Simulation summary

free-standing (111) slab of polar orthorhombic (Pca21) ZrO2 with 5 cation layers, c as the polar axis, biaxial strain of -1.5%, OH⁻/H⁺ adsorbed on the positive/negative polar surfaces, 1 each per 44 Å² by r2SCAN+rVV10 (remark: not checked against measurements) → σxx of the identically strained bulk (x ∥ 7.07 Å in-plane lattice vector, tensile > 0) -5.73 GPa, bulk stress σyy at the same strain (y in-plane and perpendicular to the 7.07 Å cell edge, tension positive) -6.49 GPa, magnitude of the in-plane shearing stress parallel to the cell's 7.07 Å side in a bulk crystal under identical strain 0.50 GPa, surface stress component parallel to the 7.07 Å lattice vector (positive = tensile) 5.22 N/m, in-plane surface stress normal to the 7.07 Å lattice vector (positive = tensile) 2.77 N/m, absolute shear surface stress along the 7.07 Å lattice vector 0.13 N/m